Computed values

Within rev-vdW-DF2//r²SCAN+rVV10, the reaction O(surface) + F2(g) → 2 F(surface) + 1/2 O2(g) on initially pristine α-quartz SiO2(0001) siloxane surface in which 2.8 oxygen atoms per nm² have each been exchanged for 2 F (periodic surface cell, 1.44 nm² in area) (remark: not checked against measurements; a rebuilt layer, which a real surface needn't reach) is found to have a mean differential reaction energy over the range from zero to this coverage of -4.27 eV.

Within r²SCAN+rVV10, the reaction HCl(g) → Cl(surface) + 1/2 H2(g) on initially bare Cu(110), after adsorbing 16.7 Cl per nm² (0.72 nm² cell) (remark: this method missed its lab check; a rebuilt layer, which a real surface needn't reach) is found to have a mean differential reaction energy over the range from zero to this coverage of -0.78 eV.

The reaction H(g) → H(surface) on initially bare Ir(111), after adsorbing 23.6 H per nm² (0.76 nm² cell) was studied in rev-vdW-DF2//r²SCAN+rVV10 (remark: r2SCAN+rVV10 missed its lab check), where its mean differential reaction energy over the range from zero to this coverage equals -2.72 eV.

The reaction HBr(g) → Br(surface) + 1/2 H2(g) on Br-covered Mo(110) at a coverage of 3.6 Br atoms/nm², starting from the clean surface (periodic surface cell, 0.84 nm² in area) was studied in rev-vdW-DF2//r²SCAN+rVV10 (remark: r2SCAN+rVV10 missed its lab check), where its mean differential reaction energy over the range from zero to this coverage equals -2.40 eV.

Within rev-vdW-DF2//r²SCAN+rVV10, the reaction OH(surface) + 1/2 Cl2(g) → Cl(surface) + 1/2 O2(g) + 1/2 H2(g) on MgO(111) pre-hydroxylated to 13.1 bridging OH/nm², with 13.1 OH/nm² subsequently displaced by Cl (periodic surface cell, 0.92 nm² in area) (remark: not checked against measurements; a rebuilt layer, which a real surface needn't reach) is found to have a mean differential reaction energy over the range from zero to this coverage of 1.85 eV.

The reaction HF(g) → F(surface) + 1/2 H2(g) on clean p(2×2)-reconstructed Ge(100) surface with asymmetric (buckled) dimers after uptake of 3.1 F atoms/nm² (periodic surface cell, 1.28 nm² in area) was studied in r²SCAN+rVV10 (remark: this method missed its lab check on metals), where its mean differential reaction energy over the range from zero to this coverage equals -0.97 eV.

Within r²SCAN+rVV10, the reaction HI(g) → I(surface) + 1/2 H2(g) on I-covered Ag(111) at a coverage of 3.5 I atoms/nm², starting from the clean surface (periodic surface cell, 0.86 nm² in area) (remark: this method missed its lab check) is found to have a mean differential reaction energy over the range from zero to this coverage of -1.82 eV.

Within r²SCAN+rVV10, the reaction I(g) → I(surface) on I-covered Pt(111) at a coverage of 1.2 I atoms/nm², starting from the clean surface (periodic surface cell, 0.80 nm² in area) (remark: this method missed its lab check; r2SCAN+rVV10's magnetism here may be an artefact) is found to have a mean differential reaction energy over the range from zero to this coverage of -3.12 eV.

Within r²SCAN+rVV10, the reaction Cl(surface) + 1/2 F2(g) → F(surface) + 1/2 Cl2(g) on Si(100)-(2×1), with one Cl on each dimer atom, after replacing 6.8 Cl per nm² by F (1.18 nm² cell) (remark: this method missed its lab check on metals) is found to have a mean differential reaction energy over the range from zero to this coverage of -2.02 eV.

Within HSE06//r²SCAN+rVV10, the reaction O(surface) + Br2(g) → 2 Br(surface) + 1/2 O2(g) on rearranged, initially bare monoclinic HfO2(001) surface in which 0.9 O atoms per nm² have each been replaced by 2 Br (periodic surface cell, 1.05 nm² in area) (remark: not checked against measurements) is found to have a mean differential reaction energy over the range from zero to this coverage of -1.10 eV.

The reaction O(surface) + F2(g) → 2 F(surface) + 1/2 O2(g) on rearranged form of fluorinated rutile TiO2(110), with terminal F and bridging F, after replacing 1.7 O per nm² by 2 F each (periodic surface cell, 1.15 nm² in area) was studied in RPBE//r²SCAN+rVV10 (remark: not checked against measurements; a rebuilt layer, which a real surface needn't reach; sensitive to the slab's thickness), where its mean differential reaction energy over the range from zero to this coverage equals -3.92 eV.

Within RPBE//r²SCAN+rVV10, the reaction HF(g) → HF(surface, split or whole) on initially clean bixbyite Y2O3(111) after adsorption of 0.5 HF/nm² (periodic surface cell, 1.94 nm² in area) (remark: not checked against measurements) is found to have a mean differential reaction energy over the range from zero to this coverage of -2.46 eV.

The reaction N(surface) + 3/2 F2(g) → 3 F(surface) + 1/2 N2(g) on AlN(10-10), initially unterminated, after 4.3 N/nm² were exchanged for 3 F each (periodic surface cell, 0.93 nm² in area) was studied in r²SCAN+rVV10 (remark: not checked against measurements; a rebuilt layer, which a real surface needn't reach), where its mean differential reaction energy over the range from zero to this coverage equals -13.17 eV.

Within rev-vdW-DF2//r²SCAN+rVV10, the reaction 1/2 Cl2(g) → Cl(surface) on otherwise bare NiSi(010) slab (Pnma, with b the smallest lattice parameter) carrying 14.2 Cl adatoms per nm² (periodic surface cell, 1.13 nm² in area) (remark: not checked against measurements; a rebuilt layer, which a real surface needn't reach; the starting surface has a lower form) is found to have a mean differential reaction energy over the range from zero to this coverage of -1.67 eV and an interval-averaged reaction energy (coverage from 10.6/nm² to the current coverage) of -1.11 eV.

The reaction N(surface) + 3/2 Cl2(g) → 3 Cl(surface) + 1/2 N2(g) on initially bare TiN(111), ending in Ti, after replacing 3.2 N per nm² by 3 Cl each (periodic surface cell, 0.93 nm² in area) was studied in r²SCAN+rVV10 (remark: not checked against measurements; r2SCAN+rVV10's magnetism here may be an artefact), where its mean differential reaction energy over the range from zero to this coverage equals -7.75 eV.

The reaction OH(surface) + HF(g) → F(surface) + H2O(g) on hydroxylated (0001) face of hexagonal-phase La2O3 in a rearranged configuration with OH, after exchanging 0.8 OH per square nanometer for fluorine (periodic surface cell, 1.20 nm² in area) was studied in HSE06//r²SCAN+rVV10 (remark: not checked against measurements), where its mean differential reaction energy over the range from zero to this coverage equals -0.96 eV.

The reaction HBr(g) → HBr(surface, split or whole) on initially bare wurtzite ZnO(10-10) slab with 8.9 adsorbed HBr per nm² (periodic surface cell, 1.34 nm² in area) was studied in rev-vdW-DF2//r²SCAN+rVV10 (remark: not checked against measurements; a rebuilt layer, which a real surface needn't reach), where its mean differential reaction energy over the range from zero to this coverage equals -1.71 eV and its interval-averaged reaction energy (coverage from 6.0/nm² to the current coverage) equals -1.19 eV.

The reaction 1/2 H2(g) → H(surface) on rearranged form of bare β-Ga2O3(010), after adsorbing 14.6 H per nm² (1.37 nm² cell) was studied in RPBE//r²SCAN+rVV10 (remark: not checked against measurements; a rebuilt layer, which a real surface needn't reach), where its mean differential reaction energy over the range from zero to this coverage equals -0.20 eV and its interval-averaged reaction energy (coverage from 10.2/nm² to the current coverage) equals 0.03 eV.

The reaction O(surface) + Cl2(g) → 2 Cl(surface) + 1/2 O2(g) on amorphous Al2O3 with 0.9 oxygen atoms per nm² of its clean surface exchanged for chlorine at 2 Cl per O (periodic surface cell, 1.11 nm² in area) was studied in HSE06//r²SCAN+rVV10 (remark: not checked against measurements; a rebuilt layer, which a real surface needn't reach; one patch of a glass that a learned potential made), where its mean differential reaction energy over the range from zero to this coverage equals -1.31 eV.

Within rev-vdW-DF2//r²SCAN+rVV10, the reaction 1/2 N2(g) → N(surface) on N-covered Al(110) at a coverage of 2.2 N atoms/nm², starting from the clean surface (periodic surface cell, 0.90 nm² in area) (remark: r2SCAN+rVV10 missed its lab check; a rebuilt layer, which a real surface needn't reach) is found to have a mean differential reaction energy over the range from zero to this coverage of -1.49 eV and an interval-averaged reaction energy (coverage from 1.1/nm² to the current coverage) of -1.73 eV.

The reaction 1/2 H2(g) → H(surface) on H-covered RuAl(110) at a coverage of 1.0 H atoms/nm², starting from the clean surface (periodic surface cell, 1.00 nm² in area) was studied in r²SCAN+rVV10 (remark: this method missed its lab check; r2SCAN+rVV10's magnetism here may be an artefact), where its mean differential reaction energy over the range from zero to this coverage equals -0.77 eV.

Within r²SCAN+rVV10, the reaction 1/2 H2(g) → H(surface) on initially clean diamond(100)-(2×1) with symmetric dimers after adsorption of 2.0 H atoms per nm² (periodic surface cell, 1.01 nm² in area) (remark: this method missed its lab check on metals; r2SCAN+rVV10's magnetism here may be an artefact) is found to have a mean differential reaction energy over the range from zero to this coverage of -2.08 eV.

The reaction NH2(surface) + HCl(g) → Cl(surface) + NH3(g) on rearranged form of amorphous Si3N4 with NH2 and NH, after replacing 2.6 NH2 per nm² by Cl (1.16 nm² cell) was studied in r²SCAN+rVV10 (remark: not checked against measurements; its edge-sharing tetrahedra may be unusually reactive; one patch of a glass that a learned potential made), where its mean differential reaction energy over the range from zero to this coverage equals -0.43 eV and its interval-averaged reaction energy (coverage from 1.7/nm² to the current coverage) equals -0.30 eV.

Within RPBE//r²SCAN+rVV10, the reaction HF(g) → F(surface) + 1/2 H2(g) on initially bare Si0.5Ge0.5(100), with buckled dimers (p(2×2)), after adsorbing 16.3 F per nm² (periodic surface cell, 1.23 nm² in area) (remark: r2SCAN+rVV10 missed its lab check on metals; a rebuilt layer, which a real surface needn't reach; one random arrangement of the alloy) is found to have a mean differential reaction energy over the range from zero to this coverage of -1.19 eV.

Within r²SCAN+rVV10, the reaction HF(g) → HF(surface, split or whole) on initially bare bixbyite In2O3(111), after adsorbing 10.1 HF per nm² (1.78 nm² cell) (remark: not checked against measurements; a rebuilt layer, which a real surface needn't reach) is found to have a mean differential reaction energy over the range from zero to this coverage of -1.42 eV and an interval-averaged reaction energy (coverage from 6.8/nm² to the current coverage) of -1.14 eV.

Within rev-vdW-DF2//r²SCAN+rVV10, the reaction O(g) → O(surface) on O-covered Ru(10-10) at a coverage of 4.4 O atoms/nm², starting from the clean surface (periodic surface cell, 0.92 nm² in area) (remark: r2SCAN+rVV10 missed its lab check; r2SCAN+rVV10's magnetism here may be an artefact) is found to have a mean differential reaction energy over the range from zero to this coverage of -6.01 eV.

Within HSE06//r²SCAN+rVV10, the reaction S(surface) + 1/2 F2(g) → F(surface) + 1/2 S2(g) on 1L-MoS2 after S → F exchange of 1.4 S per nm² (periodic surface cell, 1.40 nm² in area) (remark: not checked against measurements) is found to have a mean differential reaction energy over the range from zero to this coverage of 0.25 eV.

The reaction HF(g) → HF(surface, split or whole) on 4H-SiC(0001), with one H on each top Si atom, after adsorbing 1.0 HF per nm² (0.98 nm² cell) was studied in rev-vdW-DF2//r²SCAN+rVV10 (remark: r2SCAN+rVV10 missed its lab check on metals; a rebuilt layer, which a real surface needn't reach; on the hexagonally stacked one of this polytype's two terraces), where its mean differential reaction energy over the range from zero to this coverage equals 0.04 eV.

The reaction H(g) → H(surface) on H-covered Ni(110) at a coverage of 23.6 H atoms/nm², starting from the clean surface (periodic surface cell, 0.68 nm² in area) was studied in RPBE//r²SCAN+rVV10 (remark: r2SCAN+rVV10 missed its lab check; its electronic state is in doubt), where its mean differential reaction energy over the range from zero to this coverage equals -2.48 eV.

The reaction HF(g) → HF(surface, split or whole) on hydroxylated rutile SnO2(110), with 4.7 terminal OH and 4.7 bridging OH per nm², after adsorbing 0.8 HF per nm² (periodic surface cell, 1.29 nm² in area) was studied in RPBE//r²SCAN+rVV10 (remark: not checked against measurements; sensitive to the slab's thickness), where its mean differential reaction energy over the range from zero to this coverage equals -0.58 eV.

Within HSE06//r²SCAN+rVV10, the reaction O(surface) + Br2(g) → 2 Br(surface) + 1/2 O2(g) on initially bare monoclinic ZrO2 (-111) surface after exchanging 5.3 O nm⁻² for 2 Br apiece (periodic surface cell, 1.33 nm² in area) (remark: not checked against measurements; a rebuilt layer, which a real surface needn't reach) is found to have a mean differential reaction energy over the range from zero to this coverage of 0.82 eV.

Within RPBE//r²SCAN+rVV10, the reaction H2O(g) → O(surface) + H2(g) on initially bare Rh(100), after adsorbing 10.5 O per nm² (1.15 nm² cell) (remark: r2SCAN+rVV10 missed its lab check; a rebuilt layer, which a real surface needn't reach) is found to have a mean differential reaction energy over the range from zero to this coverage of 1.03 eV.